r2SCAN+rVV10 gives Zn4MnIn2Te8 [#119] a net magnetization of 0.0 μB per atom.

DFT (r2SCAN) gives the (211) surface of Zr4PtGa [P4/mcc] a vacuum work function of 4.0 eV.

DFT (PBEsol) gives Ir3Zn [#166] a compression modulus of 301 GPa.

DFT (r2SCAN) predicts that the (210) surface of ErAl2 [#227] has a surface energy γ of 1.6 J/m^2.

r2SCAN+rVV10 gives a neutral vacant bromine site in NaSbBr4 [#13] a change in total supercell magnetisation on introducing a vacancy of 1 Bohr magnetons.

DFT (r2SCAN) predicts that a sulfur interstitial defect in Zr4MoC5 [#166] (remark: with one C atom pushed out of its site) has a volume change on inserting one S atom of 29.1 Å³.

HSE06+D3 predicts that Ga2SnBr6 [#146] has a formation energy of -0.8 eV per atom.

DFT-LDA predicts that the (021) surface of Sc6N5 [#12] has a vacuum work function of 2.9 eV.

r2SCAN+U gives the (10-1) surface of Mn16SnSi15O48 [P1] a surface energy γ of 0.9 J/m^2.

a calculation of effective masses (r2SCAN on HSE06+D3's structure, without spin-orbit coupling) predicts that In4Sb2S9 [#11] has an electron DOS mass of 1.10 m₀, a DOS effective mass md* for holes of 4.57 m₀, an average effective mass of holes of 2.28 m₀, a minimum energy separation to the next conduction band for states near the CBM of 0.04 eV, a lightest principal electron mass of 0.21 m₀ and a r2SCAN electron effective mass along the heaviest direction of 2.24 m₀.

DFT (r2SCAN) gives Cd15Be8TaO24 [P1] a volumetric mass density of 6.56 g/cm^3, an energy relative to the most stable decomposition products of 138 meV/atom, a cohesive energy per atom of 4.35 eV per atom and a DOS at the Fermi level of 0.08 per eV per atom.

DFT (r2SCAN) predicts that Mg6CdZnO8 [#123] has a formation energy of -2.5 eV per atom.